Calculated properties

tetragonal SrMg₂PtCd (No. 107) by HSE06 -> density of states within about 0.2 eV of the Fermi energy 0.443 states/eV per atom